First-principles data

pyrite-type PbO₂(210) slab by r2SCAN meta-GGA => E_surf 0.88 J m⁻²
CsCl-type TiAl(211) slab by r2SCAN meta-GGA => E_surf 1.67 J m⁻²
alpha-SrCN₂ (space group Pnma) by r2SCAN meta-GGA => volumetric mass density 3.18 g/cm3, energy relative to competing phases -416 meV atom⁻¹, cohesive energy 5.73 eV/atom
ZnBeO₂ (space group I-42d) by BSE on r²SCAN => linear dichroism at the O 1s absorption edge 0.63 Mb, energy of the first O K-edge peak below the conduction band minimum (BSE) -1.1 eV
Y₃As₂Te (space group P-3m1) by r²SCAN, from the Fermi surface => average Drude plasma frequency 3.40 eV
RbO₃ (space group P2₁/c) by r²SCAN+U => atomic volume 17.7 A^3/atom
Li₇W₅O₁₆ (space group P1) by r²SCAN+U+rVV10 => minimum optical vibrational frequency 45 cm⁻¹
tetragonal CaTiO₃ (space group I4/mcm) by HSE06 hybrid DFT => calculated minimum direct band gap 3.86 eV, volumetric mass density 4.06 g/cm3, energy relative to competing phases 16 meV atom⁻¹ [measured: CaTiO3 (orthorhombic perovskite, Pnma): smallest direct gap = 3.5 eV (Gamma-Gamma, approximate); CaTiO3 (perovskite, Pnma): density = 4 g/cm³ (approximate)]